Relaxed structures from a DFT study of the gas-phase protolysis RuF5 + HCl → RuClF4 + HF

They can include metastable forms and fragments. Learned potentials proposed many of the starting structures.

The reactants' complex (1 Cl, 5 F, 1 H and 1 Ru atoms, quartet), relaxed in ωB97X-D3(BJ):
8
pbc="F F F"
Ru 0.001 0.406 0.317
F -0.377 1.428 -1.157
F -1.737 0.569 0.873
F 0.319 -0.799 1.662
F 1.639 -0.02 -0.423
F 0.61 1.8 1.268
Cl -0.816 -1.569 -1.036
H 0.362 -1.816 -1.504
